Simulation summary

According to rev-vdW-DF2, a single F-for-S substitution in a freestanding 2H-MoS$_2$ monolayer strained in plane to ε$_{xx}$ = ε$_{yy}$ = −2% (remark: a lower bound, as the guest's own compounds aren't counted; not checked against measurements) has a neutral defect formation energy (Mo-rich, F from F$_2$ gas) of -1.83 eV and a neutral defect formation energy (S-rich, F from F$_2$ gas) of -0.51 eV.